Calculated properties

WMo3SSe7 [P3m1] by HSE06+D3(BJ) => calculated smallest direct gap 1.310 eV